With PBEsol, we obtain for TlSb2 in P6/mmm a N(E) within ~0.4 eV of EF of 0.492 states/eV per atom.
With rVV10, we obtain for TiMoS2Se2 in P3m1 a N(E) within ~0.4 eV of EF of 0.328 states/eV per atom.
Calculations on MgCo2Zn3Si2 in P3m1 with SCAN yield a N(E) within ~0.4 eV of EF of 0.293 states/eV per atom.
Calculations on MgLaCu2 in P63/mmc with TM yield a N(E) within ~0.4 eV of EF of 0.698 states/eV per atom.